## monoclinic ordered Pt<sub>2</sub>Ge<sub>0.25</sub>Si<sub>0.75</sub> (space group Pm)
revTPSS results
density of states within about 0.4 eV of the Fermi level: 0.181 states/eV per atom

## hexagonal gallium monophosphide(10-10) surface, d<sub>slab</sub> = 10.1 Å
DFT (PBE) results
mean distance to the nearest neighbour: 2.338 Å
distance between the film's outermost nuclei: 8.282 Å
shortest distance between two atoms: 2.272 Å

## cinnabar-type mercury(II) telluride(10-10) surface, d<sub>slab</sub> = 13.7 Å
DFT (PBE) results
ionization energy: 4.79 eV
expt.: HgTe (F-43m): ionisation energy = 5.5 eV (photoelectric threshold)

## monoclinic CsRbTl<sub>2</sub>Bi<sub>4</sub>O<sub>8</sub> (space group C2)
MACE-MPA-0 (machine-learned potential) results
bulk modulus: 14 GPa